First-principles data

formula; case; functional; remark; elastic modulus C11 [GPa]; elastic modulus C22 [GPa]; elastic modulus C33 [GPa]; elastic modulus C23 [GPa]; elastic modulus C13 [GPa]; elastic modulus C12 [GPa]
polar orthorhombic (Pca21) HfO2 with La on 6.25% of the cation sites and compensating vacancies on 1.56% of the O sites; (111) film at -3% biaxial strain, one quasi-random Hf30La2O63 cell, single domain, axis 1 the long one and 3 along the polarization as counted from fluorite; r2SCAN meta-GGA; not checked against measurements; 396; 394; 404; 140; 135; 161